Simulation summary

formula; case; theory; remark; reacting H-Cl distance at the transition state [Å]; reacting Mo-O distance at the transition state [Å]; reacting O-H distance at the transition state [Å]; reacting Mo-Cl distance at the transition state [Å]
amorphous Al2O3 surface bearing 7.2 OH groups per nm²; "reaction O-H* + MoCl5 → O-MoCl4* + HCl at a full inhibitor layer of (dimethylamino)trimethylsilane (bound by SiMe3(NMe2) + H* → SiC3H9* + C2H7N; 2.7 per nm²), 1.11 nm² of surface per supercell"; r2SCAN+rVV10; "one patch of a glass that a learned potential made; the slab has a lower form"; 1.43; 1.82; 1.37; 2.66